Simulation summary

Within DFT-r2SCAN, the (102) surface of β-MoO3 (terminated by O over MoO) is found to have an energy of the lowest unoccupied surface state below the CBM of 0.13 eV and a mean tensile surface stress (τ11 + τ22)/2 of 0.1 N/m.

Within DFT-r2SCAN, the (10-2) surface of Na3AlS3 in P21/c (ending in Na over Na) is found to have an energy of the lowest unoccupied surface state below the CBM of 0.16 eV and a mean tensile surface stress (τ11 + τ22)/2 of 0.1 N/m.

Within r2SCAN+rVV10, the (10-1) surface of Pb2(HF2)(PF6)F2 in P-1, #2 (terminated by 2 F over F) is found to have an energy of the lowest unoccupied surface state below the CBM of 0.25 eV and a mean tensile surface stress (τ11 + τ22)/2 of 0.4 N/m.

The (100) surface of BaSr2GaO4F in I4/mcm, #140 (terminated by Sr over 2 O) was studied in DFT-r2SCAN, where its energy of the lowest unoccupied surface state below the CBM equals 1.09 eV and its mean tensile surface stress (τ11 + τ22)/2 equals 0.4 N/m.

Within DFT-r2SCAN, the (100) surface of strontium gallium nitride (Sr3Ga3N5) in P-1, #2 (terminated by N over 2 Sr) is found to have an energy of the lowest unoccupied surface state below the CBM of 0.32 eV and a mean tensile surface stress (τ11 + τ22)/2 of 0.7 N/m.

Within r2SCAN+U, the (011) surface of kotoite-type Ni3(BO3)2 (terminated by O over NiO) is found to have an energy of the lowest unoccupied surface state below the CBM of 0.57 eV and a mean tensile surface stress (τ11 + τ22)/2 of 0.4 N/m.

Within r2SCAN+rVV10, the (100) surface of thallium bismuth chloride (TlBi2Cl7) in P-1, #2 (terminated by Cl over Tl (out of TlCl) and Cl) is found to have an energy of the lowest unoccupied surface state below the CBM of 0.14 eV and a mean tensile surface stress (τ11 + τ22)/2 of -0.1 N/m.

Within DFT-r2SCAN, the (101) surface of BaDy2PdO5 in P4/mbm (ending in Dy over 2 O) (remark: 4f levels left out) is found to have an energy of the lowest unoccupied surface state below the CBM of 1.40 eV and a mean tensile surface stress (τ11 + τ22)/2 of 0.4 N/m.

The (100) surface of IrSiTe in P21/c (ending in Te over Ir) was studied in DFT-r2SCAN, where its energy of the lowest unoccupied surface state below the CBM equals 0.50 eV and its mean tensile surface stress (τ11 + τ22)/2 equals 2.7 N/m.

Within r2SCAN+U, the (001) surface of thulium iron oxide (TmFeO3) in Pnma, #62 (terminated by O over 2 O and Tm) (remark: 4f levels left out) is found to have an energy of the lowest unoccupied surface state below the CBM of 0.19 eV and a mean tensile surface stress (τ11 + τ22)/2 of 4.9 N/m.

The (010) surface of C16H26Cu2N4O12 in P-1, #2 (terminated by H (out of H2O) over half a layer of H, C, HO (out of H2O) and H) was studied in r2SCAN+rVV10, where its energy of the lowest unoccupied surface state below the CBM equals 0.14 eV and its mean tensile surface stress (τ11 + τ22)/2 equals 0.0 N/m.

The (112) surface of chromium tantalum fluoride (CrTaF6) in I4/mmm, #139 (terminated by half a layer of F over F) was studied in DFT-r2SCAN, where its energy of the lowest unoccupied surface state below the CBM equals 0.25 eV and its mean tensile surface stress (τ11 + τ22)/2 equals 0.3 N/m.

The (101) surface of vanadium oxide (VO) in Pmmn, #59 (terminated by VO over VO) was studied in r2SCAN+U, where its energy of the lowest unoccupied surface state below the CBM equals 1.46 eV and its mean tensile surface stress (τ11 + τ22)/2 equals 2.3 N/m.

Within r2SCAN+rVV10, the (102) surface of emplectite (BiCuS2) (terminated by S over 2 Cu) is found to have an energy of the lowest unoccupied surface state below the CBM of 0.13 eV and a mean tensile surface stress (τ11 + τ22)/2 of -0.3 N/m.

The (100) surface of Fe(BF4)F in C2/c, #15 (terminated by F over F and FeBF) was studied in r2SCAN+U, where its energy of the lowest unoccupied surface state below the CBM equals 0.39 eV and its mean tensile surface stress (τ11 + τ22)/2 equals 0.2 N/m.

Within DFT-r2SCAN, the (01-1) surface of triclinic BiTaO4 (terminated by O over O and TaO) is found to have an energy of the lowest unoccupied surface state below the CBM of 0.37 eV and a mean tensile surface stress (τ11 + τ22)/2 of 0.4 N/m.